Calculated properties

| crystal | space group | system | method | remark | ¹³⁹La isotropic hyperfine coupling constant [MHz] | anisotropic ¹³⁹La hyperfine coupling constant b (A∥ = a + 2b) [MHz] |
|---|---|---|---|---|---|---|
| hexagonal lanthanum(III) oxide | P-3m1, #164 | F_{O}-Va_{O} complex, charge -1, spin 1, on the O site with 6 La at a mean 2.73 Å and the O site with 4 La at a mean 2.39 Å, about Cs symmetry, nucleus: La with 7 O at 2.32 to 2.75 Å, 6.62 Å from the atom with the most spin, mean of 2 alike | hybrid DFT (HSE06) | hardly checked against measurements for such a metal; the orbital term is left out, and may be large; the isotropic part lacks core polarization | 8.21 | -0.15 |